DFT results

[GGA-PBE] ordered Al0.8Ga0.2P (#8): volume = 20.9 Å³/atom
[PET-OMat-S (machine-learned potential)] Cs4Sn3PbI12 (#6): volume = 47.6 Å³/atom